At the HSE level, the (001) facet of SrPt₄Ga₂ intermetallic [No. 136] (film thickness 10.0 Å) (remark: doubtful) shows a DOS within ~0.2 eV of EF of 0.257 states/eV per atom.
According to HSE, the (110) facet of YSc₂Al intermetallic [No. 99] (film thickness 9.4 Å) has a DOS within ~0.2 eV of EF of 0.709 states/eV per atom.
According to r²SCAN+SOC, the (101̄0) facet of Ca₄Zn₃Sn intermetallic [No. 166] (film thickness 7.5 Å) has a DOS within ~0.2 eV of EF of 0.672 states/eV per atom.
At the MVS level, the (111) facet of YbTl₃ intermetallic [No. 221] (film thickness 8.2 Å) shows a DOS within ~0.2 eV of EF of 0.613 states/eV per atom.
According to HSE, a slab model of the (001) surface of RhPtPd₄ intermetallic (≈13-Å-thick layer with the outermost Pd substituted by Ni, indices in the ordered crystal's lattice basis) has a DOS within ~0.2 eV of EF of 0.489 states/eV per atom, an electron spin polarization in an energy window around EF of -58.93 % and a highest spin moment of any atom of 1.698 μB.
According to LDA, the (101̄0) facet of RhCo intermetallic [No. 164] (film thickness 9.0 Å) has a DOS within ~0.2 eV of EF of 1.491 states/eV per atom, an electron spin polarization in an energy window around EF of -23.58 % and a highest spin moment of any atom of 1.810 μB.
According to HSE, the (101̄0) facet of YRuCo₂Ga₄ intermetallic [No. 166] (film thickness 3.5 Å) has a DOS within ~0.2 eV of EF of 0.350 states/eV per atom, an electron spin polarization in an energy window around EF of 4.05 % and a highest spin moment of any atom of 1.986 μB.
According to HLE17, NdTe₃ (neodymium tritelluride) [No. 63] has a DOS within ~0.2 eV of EF of 0.999 states/eV per atom, an electron spin polarization in an energy window around EF of 42.27 % and a highest spin moment of any atom of 3.293 μB.
At the r²SCAN level, Mn₃Pt₂Ni₅ intermetallic [No. 47] shows a DOS within ~0.2 eV of EF of 0.528 states/eV per atom, an electron spin polarization in an energy window around EF of -44.26 % and a highest spin moment of any atom of 3.801 μB.
At the HSE level, the (100) surface of IrGe [Pnma] (5.6 Å film) (remark: doubtful) shows a DOS within ~0.2 eV of EF of 0.390 states/eV per atom.
According to GGA-PBEsol, a slab model of the (110) surface of Sc₂CuS (scandium copper sulfide) (≈10-Å-thick layer with the outermost Sc substituted by Y, indices in the ordered crystal's lattice basis) has a DOS within ~0.2 eV of EF of 0.779 states/eV per atom.
At the LDA level, the (110) facet of LaYAl₂ intermetallic [No. 123] (film thickness 20.6 Å) shows a DOS within ~0.2 eV of EF of 0.542 states/eV per atom.
At the SCAN+rVV10 level, the (112̄0) facet of PtNi₂Si₄ (platinum nickel silicide) [No. 166] (film thickness 3.7 Å) (remark: doubtful) shows a DOS within ~0.2 eV of EF of 0.636 states/eV per atom.
At the HSE level, the (110) facet of FeCo₄Pt₅ intermetallic [No. 47] (film thickness 8.6 Å) shows a DOS within ~0.2 eV of EF of 0.301 states/eV per atom, an electron spin polarization in an energy window around EF of -13.90 % and a highest spin moment of any atom of 3.674 μB.
According to r²SCAN, the (101̄0) facet of Y₃Ni₂AuIn₃ intermetallic [No. 189] (film thickness 19.5 Å) (remark: doubtful) has a DOS within ~0.2 eV of EF of 0.644 states/eV per atom.
At the GGA-PBEsol level, the (112̄0) facet of PtAg₃ intermetallic [No. 166] (film thickness 4.2 Å) shows a DOS within ~0.2 eV of EF of 0.691 states/eV per atom.